Sn2TiInCl8 (P-1) / r²SCAN+U+rVV10 / Ti local moment: 0.83 μB
InFe6Sc12 (Im-3) / r²SCAN / Sc local moment: -0.18 μB / Fe local moment: 2.08 μB / In local moment: 0.03 μB
AuFe2O (Ima2) / r²SCAN / Au local moment: 0.12 μB / O local moment: 0.22 μB
NbTi3 (I4/mmm) / r²SCAN / Nb local moment: -0.29 μB
Np2PdKS4 (Cmcm) / r²SCAN / Pd local moment: -0.18 μB / Np local moment: 3.39 μB
CoCu2Br5 (Cm) / r²SCAN+U+rVV10 / Cu local moment: -0.28 μB / Co local moment: 2.56 μB
VP4O12 (Pbcn) / r²SCAN+U / V local moment: 0.81 μB
RhCoFe4 (C2/m) / r²SCAN / Co local moment: 1.98 μB / Rh local moment: 0.97 μB
Cs2NiN4O12 (P-1) / r²SCAN+U / Ni local moment: 1.68 μB
FeMnTi2 (Fm-3m) / r²SCAN / Ti local moment: -0.98 μB / Mn local moment: 2.65 μB / Fe local moment: 2.18 μB
Pt2NiF11 (Ibam) / r²SCAN+U+rVV10 / Ni local moment: 1.79 μB / Pt local moment: 0.18 μB
NiY5Sb2 (Pnma) / r²SCAN+rVV10 / Ni local moment: 0.12 μB
Cs2Mn(SO4)2·6H2O (P21/c) / r²SCAN+U / Mn local moment: 4.29 μB
HfCo7 (P4/mmm) / r²SCAN / Hf local moment: -0.31 μB
Nb6MnAl2 (P-62m) / r²SCAN / Mn local moment: 1.34 μB
Ir4Co3Fe (I4/mmm) / r²SCAN / Fe local moment: -3.10 μB / Ir local moment: 0.18 μB
Ga2PtNiCo2Mn2 (P-4m2) / r²SCAN / Mn local moment: 3.49 μB / Ni local moment: 0.58 μB / Pt local moment: 0.21 μB / Ga local moment: -0.06 μB
GaFe12Si3 (R-3m) / r²SCAN / Ga local moment: -0.09 μB
MoCoF6 (R-3) / r²SCAN+U / Co local moment: 2.65 μB / Mo local moment: -1.12 μB
Co2FeGe2 (Pmma) / r²SCAN / Fe local moment: 2.75 μB
AlMnCrW (F-43m) / r²SCAN / W local moment: -0.55 μB / Cr local moment: 1.49 μB / Mn local moment: 1.20 μB
Zr2WB6 (P6/mmm) / r²SCAN / W local moment: 0.31 μB
C6H8CuN10O2 (P21/c) / r²SCAN+rVV10 / Cu local moment: 0.69 μB / O local moment: 0.05 μB
Np2ScNa3S6 (C2/m) / r²SCAN / Sc local moment: 0.07 μB / Np local moment: 3.61 μB
Re2Gd2Si2B (C2/m) / r²SCAN / Gd local moment: 7.02 μB / Re local moment: -0.04 μB
NpTlNa2Br6 (R3) / r²SCAN+rVV10 / Np local moment: 3.76 μB
CuFe4Hf (F-43m) / r²SCAN / Hf local moment: -0.50 μB / Fe local moment: 2.54 μB
CoLa4N (C2/m) / r²SCAN+rVV10 / Co local moment: 0.04 μB
IrSc3O (R-3c) / r²SCAN / Sc local moment: 0.07 μB
W3Mn3C (Fd-3m) / r²SCAN / W local moment: -0.09 μB
C10H14N8NiO2 (C2/m) / r²SCAN+rVV10 / Ni local moment: 1.66 μB / O local moment: 0.04 μB
Sc2AlCrS6 (R3) / r²SCAN / Cr local moment: 2.75 μB